compound; symmetry; system; method; remark; result
Br elimination from adsorbed SiBr₂I to adsorbed SiBrI on Si-terminated ZrSi₂(021) (lattice axes c < a < b); -; -; harmonic transition-state theory on optB88-vdW//rev-vdW-DF2; "the same calculation in rev-vdW-DF2 missed its lab check on barriers; the saddle is mainly another motion than the bond's breaking"; "log10 of the forward rate coefficient in s⁻¹ at 200 °C 8.9; log10 of the forward rate coefficient in s⁻¹ at 300 °C 9.4; log10 of the forward rate coefficient in s⁻¹ at 400 °C 9.8; log10 of the reverse rate constant in s⁻¹ at 300 °C, per site at unit coverages 2.7"
cubic SrTiO3 (Pm-3m) with Sb on 3.7% of the Ti sites (6.2×10²⁰ cm⁻³); -; periodic array of neutral dopants, at the undoped r2SCAN lattice, no spin-orbit coupling; r²SCAN; "not checked against measurements; forms that distort the whole host were lower"; "energy shift upon doping of the lowest component of the split valence band maximum -0.163 eV; spectral weight of the lowest VBM-derived level 13 %; energy of the second-lowest VBM-derived level in the doped crystal relative to the undoped VBM -0.029 eV; share of the valence-band-edge spectral weight in the second-lowest split level 86 %"
monoclinic HfO2; P21/c; S on O's site next to Zr on Hf's site, charge 0, on the O site with 3 Hf at 2.04 to 2.14 Å, atom: Zr with 6 O at 2.04 to 2.28 Å and 1 S at 2.55 Å, part of the defect; HSE06 ΔSCF on r²SCAN geometries; such values missed their lab check, which had only other elements; Zr 3d XPS chemical shift vs. Zr on the Hf site (q = 0) -0.17 eV
hexagonal InN (P63mc) in which Si substitutes for 2.78% of the In (dopant concentration 8.9×10²⁰ cm⁻³); -; periodic dopants in the neutral charge state, lattice vectors of the r2SCAN-relaxed undoped host, spin-orbit effects omitted; HSE06 on r²SCAN geometries; not checked against measurements; "number of delocalised electrons contributed per dopant 1; theoretical Eg (undoped host) 0.660 eV"
bare (101) surface of anatase TiO₂; -; "C atom (bonded to H, N and C; one of 2 alike) of intact adsorbed pyridine, adsorbed at a surface density of 0.86 × 10¹⁴ per cm²"; PBEsol ΔSCF on r²SCAN+rVV10 geometries; not checked against measurements; core-level C 1s binding-energy shift relative to C bonded to H, N and C in gaseous pyridine -0.07 eV
the gas-phase oxidative addition Rh(Me-amd)(CO) + H2S → RhH(Me-amd)(SH)(CO); -; Me-amd: N,N'-dimethylacetamidinate; PW6B95-D3(BJ)//ωB97X-D3(BJ); the same calculation in ωB97M-V missed its lab check on activation energies; enthalpy of the singlet transition state for step 2 of 2 relative to the separated reactants at 298 K -100.5 kJ mol⁻¹
hydroxylated wurtzite ZnO(101̄0) (OH_t 3.0 nm⁻², OH_br 3.0 nm⁻², H₂O 3.0 nm⁻²); -; "Mo atom (in ClMoO2; bonded to 2 O and Cl, and to O of the surface) of reacted MoO2Cl2 (split into ClHMoO3 (with OH from the slab, with no bond to the surface) and Cl (on Zn)), adsorbed at a surface density of 0.75 × 10¹⁴ per cm²"; r²SCAN ΔSCF on r²SCAN+rVV10 geometries; "not checked against measurements; other products may be lower; less sure, as electrons probably drifted into a level that the hole pulls down; less sure for a transition metal in a compound"; "Mo 3d5/2 binding energy shift with respect to Mo bound to 2 O and 2 Cl atoms in gaseous MoO₂Cl₂ -2.39 eV; final-state (relaxation) contribution to the Mo 3d5/2 binding-energy shift vs Mo bound to 2 O and 2 Cl in gaseous MoO₂Cl₂ -1.43 eV"
a-Al₂O₃/a-SiO₂ stack; -; "O vacancy with added H (charge +3; 0.6 Å into the amorphous Al2O3 from the interface; nearest its centre are H at 0.0 Å, O at 1.0 Å and O at 1.4 Å) in a stack"; PBEsol on HSE06 geometries; "atoms' shifts narrowly missed their lab check; one small model of the interface; includes a wider rearrangement of the stack; atoms move off their sites; the passivant doesn't stay bonded at the defect"; "initial-state contribution to the defect-induced O 1s binding-energy shift of an atom 1.0 Å from the defect's center 3.92 eV; initial-state contribution to the defect-induced O 1s binding-energy shift of an atom 1.4 Å from the defect's center 2.06 eV; initial-state contribution to the defect-induced Al 2p binding-energy shift of an atom 2.2 Å from the defect's center 2.68 eV; initial-state contribution to the defect-induced Al 2p binding-energy shift of an atom 2.3 Å from the defect's center 1.94 eV; initial-state contribution to the defect-induced Al 2p binding-energy shift of an atom 2.5 Å from the defect's center 1.34 eV; initial-state contribution to the defect-induced Si 2p binding-energy shift of an atom 2.5 Å from the defect's center 2.07 eV"
SH- and H-passivated Ge(100)-2×1 (one of each per dimer, SH lining one side of the row and H the other); -; "F atom (in F5W; bonded to W; F-W 1.88 Å; one of 4 alike) of the adsorbed product of the step S-H* + WF6 → S-WF5* + HF, adsorbed at a surface density of 0.78 × 10¹⁴ per cm²"; PBEsol ΔSCF on r²SCAN+rVV10 geometries; "not checked against measurements; the product may have lower forms; less sure, as electrons probably drifted into a level that the hole pulls down"; chemical shift ΔEb of the fluorine 1s binding energy relative to fluorine bonded to tungsten in WF₆ vapour -3.33 eV
the gas-phase addition Mo((CH3)3CN)2Cl2 + H2 → MoH((CH3)3CNH)((CH3)3CN)Cl2; -; -; PBE0-D3(BJ)//ωB97X-D3(BJ); not checked against measurements; ΔH‡ (298 K, singlet path, vs. separated reactants) 133.2 kJ mol⁻¹
lithium solute at the Σ9 (114)[11̄0] coincidence-site-lattice symmetric tilt boundary in bcc molybdenum; -; solute coverage of one atom per 0.84 nm²; RPBE; only its sign in r2SCAN was checked against measurements; change in ideal work of separation per segregant atom, Rice-Wang thermodynamic model, segregant remaining at its as-fractured site (negative if embrittling) -1.04 eV
amorphous In2O3; -; "O atom (bonded to 3 In; 3.05 Å from the defect) at an O vacancy (charge +2; the missing O was bonded to 4 In; nearest metals In at 2.1 Å, In at 2.1 Å, In at 2.6 Å, In at 3.0 Å and In at 3.5 Å)"; r²SCAN; "such values missed their lab check; a learned potential made the glass"; "nuclear quadrupole coupling constant C_Q of ¹⁷O 5.91 MHz; electric field gradient asymmetry parameter 0.34"
MoSi₂; I4/mmm, no. 139; off-stoichiometric, +0.2 at.% Si; RPBE + transition-state theory with r²SCAN vibrations; "the same calculation in r2SCAN missed its lab check on diffusion in compounds; a lower path may exist; may not be converged with the cell's size"; "Ea(Mo, ∥ c, 300 °C) for net transport, non-tracer 6.11 eV; log10 of the mass-transport (non-tracer) diffusion coefficient of Mo along the c axis in cm²/s at 100 °C -84.7; log10 of the mass-transport (non-tracer) diffusion coefficient of Mo along the c axis in cm²/s at 300 °C -55.9; log10 of the mass-transport (non-tracer) diffusion coefficient of Mo along the c axis in cm²/s at 400 °C -47.9"
substitutional Mo on Ti sites at the (113) twin boundary in C54 TiSi₂; -; 2.79 solute atoms per nm², with a the shortest axis and c the longest; PBEsol + Landauer transport; "the same calculation in r2SCAN missed its lab check on pure metals' clean boundaries; the solute hardly binds there; the solute's site lies off the boundary plane; may not be converged"; "impurity-induced excess boundary resistance (resistance × area) 0.41 fΩ m²; RA product 2.07 fΩ m²; ⟨R⟩, average electron reflection probability 55.4 %; Landauer conductance per unit area 0.2678 ×10¹⁵ S/m²"
P at the Σ3 (112)[1-10] symmetric tilt grain boundary in bcc W; -; one solute atom per 0.74 nm²; r²SCAN; this method missed its lab check; minimum segregation energy over all sites, relative to a substitutional site in bulk W (negative if bound) -0.73 eV
the intermediate in the aqueous cleavage of the Si-H bond of Si(SiH3)3-H (a cluster model of silicon) by F⁻; -; "no further explicit waters, etchant at 1 mol/L, associative path; at this point: adduct"; ωB97M-V/SMD//B3LYP-D4; -; "WBI of the Si–H bond to the leaving group 0.88; partial charge on the central Si from IAO population analysis 0.45 e; IAO partial charge of the leaving hydrogen atom -0.17 e; Si–F Wiberg index for the newly created bond 0.33"
beta-Ga₂O₃; C2/m, no. 12; Li in an interstitial position paired with a Ca-for-Ga substitution, charge +1, spin 1/2, on the Ga site with 6 O at a mean 2.00 Å, about C1 symmetry, nucleus: O with 3 Ga at 1.84 to 1.97 Å, 2.78 Å from the atom with the most spin; HSE06; -; "¹⁷O A-tensor eigenvalue of smallest magnitude -2.35 MHz; ¹⁷O principal hyperfine coupling constant (middle by magnitude) -2.62 MHz; ¹⁷O HFC principal value Aii (greatest in magnitude) -37.6 MHz; core-polarization contribution to the ¹⁷O isotropic hyperfine coupling constant 9.71 MHz"
Cl-decorated V_N near the interface between Al₂O₃ and Al₀.₂₅Ga₀.₇₅N(0001); -; 1.5 Å deep in Al₀.₂₅Ga₀.₇₅N, interface 1, Ga-face (0001) Al₀.₂₅Ga₀.₇₅N/Al₂O₃; TASK; "one site in one model; the same calculation in HSE06 missed its lab check"; +2/0 CTL relative to the Al₀.₂₅Ga₀.₇₅N VBM 3.08 eV
a-In-Zn-O (cation ratio In:Zn = 2:1); -; O atom (neighbours Zn at 1.93 Å (which has 4 O), Zn at 2.02 Å (4 O), Zn at 2.06 Å (4 O), In at 2.14 Å (5 O)), quenched structure 8, no defects, broadening of 1 eV, energy axis shifted so the ZnO peak matches experiment; r²SCAN with a full core hole; "such values missed their lab check; a learned potential made the glass"; "O K-edge absorption onset at a cross section of 0.25 Mb 532.17 eV; center of mass of the O K-edge XAS spectrum between 528 and 548 eV 538.40 eV; O K-edge NEXAFS peak position (1st of 2) 534.3 eV; O K-edge NEXAFS peak energy (2nd peak out of 2) 545.9 eV"
TaC; Fm3̄m, no. 225; interstitial Rh diffusion; r²SCAN; -; "Bader charge on Rh in the most stable configuration -0.27 e; m_Rh, lowest-energy state 0 μB; relaxation volume Ω_rel of the lowest-energy state 24.2 Å³; shortest Rh-C distance in the lowest-energy state 2.07 Å; shortest Rh-Ta distance in the lowest-energy state 2.35 Å"
zinc-blende BP; F4̄3m, no. 216; Cr-for-B substitution, -1 charge state, 1 × 10²⁰ defects per cm³, excluding phonon scattering by free carriers; HSE06 (partly with r²SCAN force constants) + T-matrix and Boltzmann transport; "the same calculation in r2SCAN missed its lab check on dopants that give free carriers; from a small supercell, whose images affect the defect strongly"; "κL reduction at 300 K 67 %; extra thermal resistivity at T = 300 K 3.8 m K/kW"
adsorbate-free Pt (111) facet; -; Si atom (bonded to 3 C and Cl) of intact adsorbed SiMe3Cl, adsorbed at a surface density of 0.94 × 10¹⁴ per cm²; RPBE ΔSCF on r²SCAN+rVV10 geometries; "its lab check passed, but had no case like this; at best metastable, as a reacted form is lower"; Si 2p3/2 binding energy (referenced to the Fermi level, calibrated to one measured line) 100.68 eV
the aqueous oxidation of the Si-Si bond of Si(OH)3-Si(SiH3)(GeH3)2 (a cluster model of SiGe) by peracetic acid; -; 3 further explicit waters, etchant at 1 mol/L, multistep oxidation; LC-ωPBE-D3(BJ)/SMD//B3LYP-D4; this method missed its lab check; "Gibbs free energy of the reactant complex relative to the separated reactants at 25 °C 11.9 kJ mol⁻¹; ΔG at 25 °C from the separated reactants to the first transition state (Si–O bond formation with hydrogen transfer) 74.4 kJ mol⁻¹; G_rel of the 1st intermediate (adduct, T = 25 °C, referenced to separated reactants) 70.9 kJ mol⁻¹; free energy of intermediate 2 (an adduct) with respect to the isolated reactants at 25 °C 45.7 kJ mol⁻¹; free energy of transition state 3 relative to the isolated reactants, Si-O bond forming while the Si-Si and O-O bonds break with H transfer, 25 °C 85.0 kJ mol⁻¹; Gibbs free energy of the product complex relative to the separated reactants at 25 °C -502.5 kJ mol⁻¹"
distorted form of the adsorbate-free c-TaN(100) surface; -; Co atom (bonded to 4 C, and to N and 2 Ta of the surface) of intact adsorbed CoCp2, adsorbed at a surface density of 0.65 × 10¹⁴ per cm²; r²SCAN on r²SCAN+rVV10 geometries; "the thin slab distorts; the surface is metastable, as it has a lower form; partly dissociated, with a bond stretched by over 18%"; "net Bader charge of the cobalt atom in the ground state 0.24 e; QTAIM charge of Co in the presence of the core hole, including the hole's charge 0.18 e; Bader electron gain ΔN of the adsorbate in response to core ionization (overestimates the transferred charge) 0.95"